Calculations on Al12Ir6Ba (space group R-3m) with r²SCAN yield a colour CIELAB (L*) of 70, a colour CIELAB (a*) of -2, a colour CIELAB (b*) of -3 and a colour CIELAB (C*) of 4.

With r2SCAN+SOC, we obtain for CrLiRb2S4 (space group Fddd) an orbital moments (spins along a, Cr) of -0.015 μB and an orbital moments (spins along b, Cr) of -0.014 μB.

With r²SCAN, we obtain for PtSrAs2 (space group P2/m) a mean Bader basin volume (Sr) of 19.1 Å³, a mean Bader basin volume (Pt) of 26.0 Å³ and a mean Bader basin volume (As) of 24.8 Å³.

With r2SCAN+rVV10, we obtain for RbAg3HfS4 (space group P-43m) an electron effective mass of 0.35 m_e.

Calculations on AmCd3P3 (space group P63/mmc) with r²SCAN yield a states at Fermi level with spin-orbit coupling of 0.34 per eV per atom.

With r²SCAN, we obtain for Ir3RuBa2O12 (space group Cm) a nearest neighbours (Ir–O) of 1.89 Å, a nearest neighbours (Ru–O) of 1.90 Å and a nearest neighbours (Ba–O) of 2.63 Å.

Calculations on SnAl3Au4Sr2 (space group P-4m2) with r²SCAN yield a mean Bader charge (Sr) of 1.43 e, a mean Bader charge (Au) of -1.88 e, a mean Bader charge (Al) of 1.49 e and a mean Bader charge (Sn) of 0.20 e.

Calculations on Zn5Pd4Mn (space group P4/mmm) with r²SCAN yield a mean Bader charge (Mn) of 0.45 e, a mean Bader charge (Pd) of -0.51 e and a mean Bader charge (Zn) of 0.32 e.

With r²SCAN, we obtain for Cu9S5 (space group R-3m) an absorption of a small sphere in water (400 to 700 nm) of 8.2 μm²/μm³ and an absorption of a small sphere in water (700 to 1350 nm) of 6.7 μm²/μm³.

With r2SCAN+rVV10, we obtain for the Mössbauer hyperfine parameters of 121Sb in BiSr2Fr2Sb (space group P4mm) an isomer shift against InSb (Sb) of 1.12 mm/s, a quadrupole coupling (Sb) of -1.60 mm/s, a field gradient Vzz (Sb) of 3.66 ×10²¹ V/m² and a field gradient's asymmetry (Sb) of 0.00.

With HSE, we obtain for ULiI4Br2 (space group C2/m) a theoretical least direct gap of 2.01 eV.

With r2SCAN+rVV10, we obtain for CsKPbBr4 (space group I4mm) a hole mass (in the ab plane) of 0.25 m_e.